Simulation summary

## zinc-blende aluminum phosphide (F-43m)
PET-OMat-S (machine-learned potential) results
direction-averaged lattice contribution to the thermal conductivity at 300 K: 90.33 W m-1 K-1
isotopically pure lattice thermal conductivity κ_pure at 300 K, averaged over x, y and z: 90.33 W m-1 K-1
experimental value: thermal conductivity = 0.9 W/(cm K) (300 K)

## 4H-ZnS (P63mc), started as P63mc
PBEsol results
remark: doubtful
direction-averaged lattice contribution to the thermal conductivity at 300 K: 34.26 W m-1 K-1
isotopically pure lattice thermal conductivity κ_pure at 300 K, averaged over x, y and z: 38.81 W m-1 K-1
experimental value: ZnS (cubic, F-43m): thermal conductivity = 27 W/(m K) (single crystal, undoped)